[B3LYP-D4/C-PCM with no outer waters] [Ca(C2HO4)(H2O)6]⁺ in aqueous solution, dodecahedral, singlet, ligand bound by 2 carboxyl O, protonated at carboxyl O; ligand, in any protonation state: oxalate: maximum harmonic vibrational wavenumber = 3851 cm^-1
[B3LYP-D4/C-PCM with no outer waters] aqueous [Co(C3H4N2)(H2O)5]³⁺, octahedral, singlet, ligand bound by 1 ring N, protonated at ring N; ligand, in any protonation state: imidazole (remark: a species may have a lower form): maximum harmonic vibrational wavenumber = 3769 cm^-1
[B3LYP-D4/C-PCM with no outer waters] aqueous [Co(C3H4N2)2(H2O)4]³⁺, octahedral, singlet, ligand bound by 2 ring N, protonated at ring N ×2; ligand, in any protonation state: pyrazole: maximum harmonic vibrational wavenumber = 3769 cm^-1
[B3LYP-D4/C-PCM with no outer waters] [Au(C10H13N2O8)(OH)]⁻ anion in water, distorted square pyramidal, singlet, ligand bound by 2 amine N and 2 carboxyl O, protonated at carboxyl O; ligand, in any protonation state: ethylenediaminetetraacetate: maximum harmonic vibrational wavenumber = 3757 cm^-1